[HSE06] diamond (carbon), O–O defect pair (O_C–O_C), charge -1, spin 1/2, about Cs symmetry, nucleus: C with 4 C at 1.49 to 1.55 Å, 1.49 Å from the atom with the most spin: principal ¹³C hyperfine value (smallest in size) = -22.5 MHz, principal ¹³C hyperfine value (middle in size) = -24.7 MHz, principal ¹³C hyperfine value (largest in size) = -25.8 MHz, core-polarization part of the isotropic ¹³C hyperfine coupling = 3.26 MHz
[HSE06] 4H-carborundum in P6_3mc, defect pair of a substitutional vanadium impurity at the Si site and a substitutional Sc impurity at the Si site, 4H polytype, charge +1, spin 1/2, on the quasi-cubic site of Si and the quasi-cubic site of Si, about C1 symmetry, nucleus: C with 4 Si at 1.88 to 1.90 Å, 2.81 Å from the atom with the most spin, the higher in isotropic coupling's size of 2 such: principal ¹³C hyperfine value (smallest in size) = 7.08 MHz, principal ¹³C hyperfine value (middle in size) = 7.22 MHz, principal ¹³C hyperfine value (largest in size) = 32.2 MHz, core-polarization part of the isotropic ¹³C hyperfine coupling = -9.04 MHz
[HSE06] boron nitride in F-43m, C–Be defect pair (C_N–Be_B), charge -1, spin 1/2, about C3v symmetry, nucleus: C with 3 B at 1.55 Å and 1 Be at 1.82 Å, part of the defect and with the most spin: principal ¹³C hyperfine value (smallest in size) = -22.7 MHz, principal ¹³C hyperfine value (middle in size) = -22.7 MHz, principal ¹³C hyperfine value (largest in size) = 164 MHz, core-polarization part of the isotropic ¹³C hyperfine coupling = -69.9 MHz
[HSE06] monoclinic hafnium dioxide, Mg–C defect pair (Mg_Hf–C_O), charge -1, spin 1/2, on the O site with 3 Hf at a mean 2.08 Å, about C1 symmetry, nucleus: C with 1 O at 1.39 Å, 2 Hf at 2.21 to 2.47 Å and 1 Mg at 2.34 Å, part of the defect and with the most spin (remark: this charge is never the stable one): principal ¹³C hyperfine value (smallest in size) = -1.27 MHz, principal ¹³C hyperfine value (middle in size) = 9.34 MHz, principal ¹³C hyperfine value (largest in size) = 182 MHz, core-polarization part of the isotropic ¹³C hyperfine coupling = -70.8 MHz
[HSE06] zinc-blende gallium(III) arsenide in F-43m, vacancy–C defect pair (V_As–C_As), charge -1, spin 1/2, about C1 symmetry, nucleus: C with 4 Ga at 1.98 to 2.07 Å, part of the defect, 4.67 Å from the atom with the most spin (remark: this charge is never the stable one): principal ¹³C hyperfine value (smallest in size) = -0.20 MHz, principal ¹³C hyperfine value (middle in size) = -0.26 MHz, principal ¹³C hyperfine value (largest in size) = 0.71 MHz, core-polarization part of the isotropic ¹³C hyperfine coupling = -0.19 MHz